Simulation summary

We ran r²SCAN on Cu₂MnS₃(101) in Fdd2 and found that its E_surf is 0.52 J/m². When NaHgIn₄(151) in Cmmm is calculated with r²SCAN, the E_surf is 0.36 J/m². When Rb₂Au₄Cd₅(131) in Fmmm is calculated with r²SCAN, the E_surf is 0.45 J/m². We ran r²SCAN on the (102) surface of ZnBeO2 in I-42d and found that its E_surf is 1.31 J/m². We ran r2SCAN+rVV10 on KTa₂Se₄(112) in Pm and found that its E_surf is 0.27 J/m². We ran r²SCAN on Th₃Mn(041) in Cmcm and found that its E_surf is 1.13 J/m². When Sc₅SiTe₅(201̄) in C2/m is calculated with r2SCAN+rVV10, the E_surf is 0.66 J/m². We ran r²SCAN on Ba₂YAs₃(101̄) in C2/m and found that its E_surf is 0.06 J/m². When scheelite-type potassium pertechnetate(114) in I4₁/a is calculated with r²SCAN, the E_surf is 0.23 J/m². When Li₃ZnF₆(0001) in R3 is calculated with r2SCAN+rVV10, the E_surf is 0.47 J/m². When the (210) surface of Na6CdCl8 in Fm-3m is calculated with r²SCAN, the E_surf is 0.29 J/m². We ran r²SCAN on germanium(IV) sulfide(311) in Fd3̄m and found that its E_surf is 0.23 J/m².